bare Cu(111) surface, pinacolborane adsorbed, 0.88 nm² slab cell, gas phase at 10 Pa | transition-state theory on rev-vdW-DF2//r²SCAN+rVV10 (remark: this method missed its lab check on desorption) | log10 of the equilibrium site occupancy (fraction of sites) by the intact molecule at 250 °C, neglecting reactions: -8.5
gas-phase dissociative electron attachment e⁻ + MoCpH(CO) → MoH(CO) + Cp⁻ | ωB97M-V//ωB97X-D3(BJ) (remark: not checked against measurements) | 0 K thermochemical limit for the reaction: 2.18 eV
dimerized Si(100)-(2×1) surface saturated with one H atom per dimer atom, reaction AcOH → OAc* + H* (by O-H scission, opening one of the surface's Si-Si bonds; AcOH = acetic acid), slab cell with a surface area of 1.18 nm² | rev-vdW-DF2//r²SCAN+rVV10 (remark: r2SCAN+rVV10 missed its lab check on barriers) | ΔE‡ (from the adsorbed state): 1.40 eV | transition-state level, with the zero of energy at the separated reactants: 1.08 eV
RuO4 on Si-CH3-terminated α-cristobalite SiO2(101) (4.9 Si-CH3 per nm²), molecular adsorption, coverage 0.61 nm⁻² | HSE06-D3//r²SCAN+rVV10 (remark: not checked against measurements; at best metastable, as a reacted form is lower in r2SCAN+rVV10) | binding energy to the surface (negative if bound): -0.39 eV
amorphous InGaZnO4 of low density (5.24 g/cm³), O atom (bonded to 1 Ga and 3 Zn; 3.41 Å from the defect) at an O vacancy (charge +2; the missing O was bonded to 1 In, 1 Ga and 1 Zn; nearest metals In at 2.3 Å, Zn at 2.4 Å, Ga at 2.8 Å, In at 3.1 Å and Ga at 3.4 Å) | r2SCAN (remark: not checked against measurements; a learned potential made the glass; without the cell's charged background, about 0.2 eV higher per unit of positive charge; with the core hole its sign may differ) | initial-state O 1s core-level binding energy shift relative to the O average in the defect-free film: 0.02 eV | O 1s binding energy shift in the initial-state approximation, relative to the same atom without the defect: 0.01 eV
polar orthorhombic (Pca21) HfO2 with Sn on 12.5% of the cation sites, stress-free, one quasi-random Hf28Sn4O64 cell, lowest unconstrained path found for polarization reversal in 32 formula units | r²SCAN+rVV10 (remark: the saddle is unconfirmed) | transition-state volume per cation: 35.01 Å3 | theoretical energy gap (at the transition state): 4.90 eV
amorphous In-Ga-Zn-O (In:Ga:Zn = 1:1:4), Zn atom (bonded to 4 O; 3.86 Å from the defect) at an O vacancy (charge 0; the missing O was bonded to 4 Zn; nearest metals Zn at 1.7 Å, Zn at 1.8 Å, Zn at 2.0 Å, Zn at 2.1 Å and Zn at 2.8 Å) | r2SCAN (remark: not checked against measurements; a learned potential made the glass; with the core hole its sign may differ) | initial-state Zn 1s core-level binding energy shift relative to the Zn average in the defect-free film: 0.29 eV | Zn 1s binding energy shift in the initial-state approximation, relative to the same atom without the defect: 0.01 eV
product complex for the gas-phase ligand-exchange reaction MoF6 + AlH(CH3)2 → MoHF5 + Al(CH3)2F, singlet state | r²SCAN-D4//ωB97X-D3(BJ) (remark: not checked against measurements) | relative enthalpy at 298 K (vs. separated reactants): -178.7 kJ mol⁻¹